Formula & Case & Method & Remark & Computed lowest minority-spin in-gap impurity band centre, E − E$_{VBM}$ [eV] & Computed bottom of the lowest in-gap impurity band (minority spin) above the VBM [eV] & Computed top of the lowest minority-spin impurity band in the gap above the valence band edge [eV] & Occupancy of the lowest minority-spin impurity band in the band gap [%] & PDOS weight on Zn of the lowest minority-spin in-gap impurity state [%] & Fraction of the lowest minority-spin in-gap impurity band localized on the neighbors of Zn [%] \\
\hline
3C-SiC (F-43m) at a substitutional Zn doping level of 7.6×10²⁰/cm³ (1.56% of Si sites) & without spin-orbit coupling, periodic arrangement of neutral dopant atoms, undoped bulk r2SCAN cell dimensions & TASK on r²SCAN geometries & not checked against measurements; the valence band edge is ill-defined & 0.13 & -0.07 & 0.59 & 92 & 17 & 40 \\